Calculated properties

| Compound | Symmetry | Method | Calculated band gap [eV] | experimental value |
|---|---|---|---|---|
| Ga4P3As | P3m1 | HISS | 2.2 | GaP0.75As0.25 (alloy, F-43m): band gap 2.12 eV (300 K, indirect, single-crystal epitaxial film, optical measurement) |
| HfZrTiN3 | P-3m1, no. 164 | HSEsol | 0.0 | - |